Computed values

DFT (r2SCAN) run on Ag3Ga8Al2 in C2/m finished: real part of the dielectric constant at a wavelength of 633 nm = -28, imaginary part of the dielectric constant at a wavelength of 633 nm = 33
DFT (r2SCAN) run on Nd2BiO2 in I4/mmm finished: real part of the dielectric constant at a wavelength of 633 nm = 1.7, imaginary part of the dielectric constant at a wavelength of 633 nm = 0.39